First-principles data

tetragonal SrTiO$_3$ [No. 140], Mn atom occupying a Ti lattice site ($\mathrm{Mn_{Ti}}$), charge -1, spin 2, about C1 symmetry, nucleus: Mn with 6 O at 1.92 to 2.10 Å, part of the defect and with the most spin
functional: HSE06
remark: transition-metal guests' couplings missed their lab check; some of the distortion may be the host's own; the orbital term is left out, and may be large
principal ⁵⁵Mn hyperfine value (smallest in size): -68.6 MHz
principal ⁵⁵Mn hyperfine value (middle in size): -151 MHz
principal ⁵⁵Mn hyperfine value (largest in size): -180 MHz
core-polarization part of the isotropic ⁵⁵Mn hyperfine coupling: -238 MHz

partially F-substituted Si(100)-(2×1):Br (one Br per dimer atom, 3.4 Br nm⁻² exchanged for F), cell area 1.18 nm²
functional: r2SCAN+rVV10
number of broken back bonds in the cell: 0